Calculated properties

DFT (PBEsol) predicts that AuBiPI in R3m has a density of 8.433 g/cm³, a mean distance to the nearest neighbour of 2.779 Å, a lattice constant a of 4.202 Å and a mean distance from the Au site to its 6 nearest neighbours of 2.701 Å.